First-principles data

r2SCAN meta-GGA predicts that hexagonal MgSc3C (P63/mmc) has a shortest Sc–C bond length of 2.24 Å and a shortest Sc–Mg bond length of 3.27 Å.
r2SCAN+rVV10 gives C10H8CuN2O6PV (P-1) a shortest H–C bond length of 1.08 Å, a shortest N–C bond length of 1.33 Å, a shortest P–O bond length of 1.51 Å, a shortest V–O bond length of 1.61 Å and a shortest Cu–O bond length of 1.93 Å.
r2SCAN+rVV10 gives orthorhombic HfCdCs2Te4 (Fddd) a shortest Hf–Te bond length of 2.73 Å, a shortest Cd–Te bond length of 2.84 Å and a shortest Cs–Te bond length of 3.93 Å.
r2SCAN meta-GGA predicts that monoclinic RuNaF5 (C2/c) has a shortest Ru–F bond length of 1.86 Å and a shortest Na–F bond length of 2.26 Å.
r2SCAN meta-GGA predicts that cubic Hg3NaRb4F12 (Im-3m) has a shortest Hg–F bond length of 2.18 Å, a shortest Na–F bond length of 2.29 Å and a shortest Rb–F bond length of 3.16 Å.
r2SCAN meta-GGA gives Ca5ScAu6 (Cmmm) a shortest Sc–Au bond length of 2.91 Å and a shortest Ca–Au bond length of 3.01 Å.
r2SCAN meta-GGA gives monoclinic Ba2OsO6H (Cm) a shortest O–H bond length of 0.97 Å, a shortest Os–O bond length of 1.79 Å and a shortest Ba–O bond length of 2.67 Å.
r2SCAN+rVV10 predicts that monoclinic C6H6N2S (P21/c) has a shortest H–N bond length of 1.02 Å, a shortest C–H bond length of 1.08 Å, a shortest C–N bond length of 1.32 Å and a shortest C–S bond length of 1.68 Å.
r2SCAN meta-GGA predicts that monoclinic Mo2Nb3Ti2 (C2/m) has a shortest Nb–Mo bond length of 2.68 Å and a shortest Ti–Mo bond length of 2.71 Å.
r2SCAN meta-GGA gives monoclinic Ir3Ru2Ni (C2/m) a shortest Ni–Ru bond length of 2.64 Å and a closest Ir–Ir contact distance of 2.65 Å.
r2SCAN meta-GGA predicts that rhombohedral Sn5O25P6 (R-3) has a shortest P–O bond length of 1.51 Å and a shortest Sn–O bond length of 1.88 Å.
r2SCAN meta-GGA predicts that orthorhombic Ru4V3Ge (Pmmm) has a shortest Ru–Ge bond length of 2.57 Å and a shortest V–Ru bond length of 2.57 Å.
r2SCAN meta-GGA gives monoclinic Ca2BaGe2 (P21/m) a closest Ge–Ge contact distance of 2.80 Å, a shortest Ca–Ge bond length of 2.93 Å and a shortest Ba–Ge bond length of 3.50 Å.
r2SCAN meta-GGA predicts that orthorhombic Pt2NiCa2 (Immm) has a shortest Ni–Pt bond length of 2.52 Å and a shortest Ca–Pt bond length of 2.96 Å.
r2SCAN+rVV10 predicts that monoclinic ZrSc5Sb6 (C2/m) has a shortest Sc–Sb bond length of 2.92 Å and a shortest Zr–Sb bond length of 2.92 Å.
r2SCAN+U predicts that trigonal VNpNaCl6 (P-31c) has a shortest V–Cl bond length of 2.52 Å, a shortest Np–Cl bond length of 2.76 Å and a shortest Na–Cl bond length of 2.84 Å.